DFT results

compound, space group, system, functional, minimum He-Rh distance [Å], distance from He to the nearest ideal Rh lattice site [Å], He jump distance [Å]
Rh, Fm-3m, "He migration by the interstitial mechanism, at the highest saddle for diffusion in three dimensions, He next to 4 Rh", r2SCAN, 1.87, 1.65, 1.06